Simulation summary

Formula; Case; Functional; Remark; Result
amorphous GeSe; reaction Ge-Ge + H2 → Ge-H + H-Ge of one molecule with one Ge-Ge bond, at one 2.72 Å bond picked as typical, with the attacked Ge bonded to 2 Se and 1 Ge, and the leaving Ge to 2 Se and 2 Ge at angles of 114°, 115° and 127° to the bond; r2SCAN on r2SCAN+rVV10 geometries; "barely checked against measurements; a learned potential made the glass; probably about 0.2 eV too low, to judge by coupled cluster on molecules"; "ΔE‡ (relative to the separated gas molecule and glass) 1.25 eV; ΔE‡ relative to the molecule's lowest minimum beside the bond 1.14 eV"
the reaction Ta((CH3)3CN)(N(CH3)2)3(NH2)* → Ta((CH3)3CN)(N(CH3)2)2(NH2)* + N(CH3)2* on N-terminated ε-TaN(10-11); -; harmonic transition-state theory on r2SCAN+rVV10//rev-vdW-DF2; the same calculation in rev-vdW-DF2 missed its lab check on barriers; 300 °C reverse rate constant per site at unit coverages, log10(k/s⁻¹) -12.0
clean (10-10)-oriented GaN surface; "Al atom (in AlCl2; bonded to 2 Cl, and to 2 N and Ga of the surface) of reacted AlCl3 (split into AlCl2 (on Ga and N) and Cl (on Ga)), adsorption density 1.01 nm⁻²"; HSE06 ΔSCF on r2SCAN+rVV10 geometries; "not checked against measurements; other products may be lower"; Al 2p3/2 core-level shift with respect to Al bound to 3 Cl atoms in gaseous AlCl3 -2.96 eV
reaction HI* → H* + I* on Ni-terminated δ-Ni2Si(100) (axes b < a < c) precovered with 6.7 I per nm²; surface cell area 1.05 nm²; harmonic transition-state theory on rev-vdW-DF2; "this method missed its lab check on clean surfaces' barriers; the barrier may be too high, as the path starts above the reactants' lowest state; the saddle is mainly another motion than the bond's breaking"; "log10 k_fwd (s⁻¹) at 200 °C 10.1; log10 k_fwd (s⁻¹) at 300 °C 10.6; log10 k_fwd (s⁻¹) at 400 °C 10.9; 300 °C reverse rate constant per site at unit coverages, log10(k/s⁻¹) 5.0"